Task: estimate the transition-state theory on r2SCAN+rVV10 (no better than guessing on published processes) result for the initial uptake of MoF6 after the inhibitor butanethiol (100 Pa; a layer with a one-molecule gap in each cell wherever it stays) on uncovered TiN(100) vs. amorphous Si₃N₄ functionalized with NH₂ at 4.3/nm² and NH at 4.3/nm² (precursor supplied at 10 Pa) (remark: this method missed its lab check on sticking probabilities; first steps on ideal surfaces, not a film's selectivity; one patch of a glass that a learned potential made; the slab has a lower form; this approach missed its lab check on selectivity; uptake on TiN(100) is rough).
Answer: log₁₀ of the uptake selectivity ratio, TiN(100) over Si₃N₄, at 250 °C 0.2, log₁₀ of the uptake selectivity ratio, TiN(100) over Si₃N₄, at 400 °C 1.0 and log₁₀ of the uptake selectivity ratio, TiN(100) over Si₃N₄, at 550 °C 1.7